Calculated properties

crystal, symmetry, system, functional, valence band maximum below the vacuum level [eV]
BaSe2S (100) surface, "P-421m, #113", d_slab = 10.6 Å, DFT-r2SCAN, 5.16